## orthorhombic Mn2 Ni1 Te2 (space group Ibam)
r2SCAN+rVV10 shifted to the HSE06 gap results
refractive index at long wavelengths: 3.85
electronic permittivity: 14.8
refractive index at 589 nm: 4.41
birefringence at long wavelengths: 0.174
birefringence at 589 nm: 0.436
onset of direct absorption at 1 per μm: 1.18 eV

## hexagonal Ni3 Rb2 S4 (space group P63/mmc)
r²SCAN results
nearest neighbours (Ni–S): 2.20 Å
nearest neighbours (Rb–S): 3.44 Å

## trigonal Ca6 Ir1 Pt1 (space group P-31c)
r²SCAN results
colour CIELAB (L*): 79
colour CIELAB (a*): -1
colour CIELAB (b*): 10
colour CIELAB (C*): 10

## tetragonal ordered Na1.5Li0.5Te (space group P-4m2)
r2SCAN+rVV10 results
distance to the next valence band: 0.00 eV

## orthorhombic B1 Ba1 F5 (space group Amm2)
r²SCAN results
formation energy: -3.63 eV per atom

## cubic Cl6 Cs2 Rb1 V1 (space group Fm-3m)
r2SCAN+U+rVV10 results
quadrupole coupling size (Rb): 0.129 MHz
highest NQR line (Rb): 0.065 MHz
field gradient Vzz (V): 7.60 ×10²¹ V/m²
field gradient's asymmetry (V): 0.00
quadrupole coupling size (V): 9.55 MHz
highest NQR line (V): 2.05 MHz

## NaTiSe2 (space group R-3m)
r²SCAN results
unscreened plasma energy of free electrons: 1.43 eV
least unscreened plasma energy over polarisations: 0.05 eV
lowest plasmon: 1.20 eV
width of clear window above plasmon: 0.82 eV
sunlight absorbed by an opaque piece: 72 %
daylight through a 10 nm film: 67 %

## orthorhombic La1 Pd5 Sb2 (space group Immm)
r²SCAN results
electrons per atom (filled shells, Sb 5s): 1.5
band centre from the Fermi level (filled shells, Sb 5s): -10.18 eV
electrons per atom (filled shells, Sb 5p): 3.4
band centre from the Fermi level (filled shells, Sb 5p): -3.88 eV

## tetragonal Ga6 In1 Zn1 (space group P4/mmm)
r²SCAN results
interband ε2 (3 eV): 4.4
interband ε2 (5 eV): 0.94

## monoclinic B1 Co1 H2 Na1 O9 P2 (space group P21/c)
r2SCAN+U results
quadrupole coupling size (Co): 90.4 MHz
highest NQR line (Co): 18.4 MHz
field gradient Vzz (B): 0.37 ×10²¹ V/m²
field gradient's asymmetry (B): 0.97
quadrupole coupling size (B): 0.359 MHz
highest NQR line (B): 0.206 MHz

## tetragonal Al1 Ga2 La3 (space group P4/mmm)
r²SCAN results
electrons per atom (filled shells, La 5d): 2.2
band centre from the Fermi level (filled shells, La 5d): -1.86 eV
electrons per atom (filled shells, La 4f): 0.2
band centre from the Fermi level (filled shells, La 4f): -0.98 eV
electrons per atom (filled shells, Ga 4s): 1.2
band centre from the Fermi level (filled shells, Ga 4s): -5.86 eV

## CuHg2AlS4 (space group I-4)
r²SCAN results
distance to the next valence band: 0.00 eV